We ran HSE06 on cubic tin disulfide (space group Fd-3m, #227) (+3.6% shear strain between [001] and [110]) and found that its calculated direct gap E_g,dir is 2.139 eV, its hole effective mass (harmonic mean over directions) is 0.805 m_0, its E_strain is 3.597 meV per atom and its τ is 1.370 GPa. Experiment gives unstrained SnS2 (CdI2 type (C6), P-3m1) a smallest direct gap of 2.88 eV (direct transition, optical absorption).